Computed values

formula, space group, case, method, remark, result
BaCaFeF7 (001), "P2/c, monoclinic", "top layer 3 F, then Ba, from the bulk band edges", DFT-HSE06, -, IP 8.33 eV
Y2MgSe4 spinel, -, Zr_Y center, r2SCAN+rVV10 with HSE06 band edges, further charges may be stable, number of unpaired electrons (q = +1) 0.00; number of unpaired electrons (q = 0) 1
TbCo4B, P6/mmm, "(0001) surface, ending in 3 Co over TbB2 and, on the other side, ending in TbCo2 over 3 Co", DFT-r2SCAN, -, averaged surface energy E_surf 2.17 J m-2; mean surface stress (fxx + fyy)/2 (tension positive) 0.6 N/m
skutterudite Co2Ge3S3 (01-12), -, "top layer Ge2S2, then Co2GeS, from the bulk band edges", DFT-r2SCAN, -, E_vac − E_CBM 4.09 eV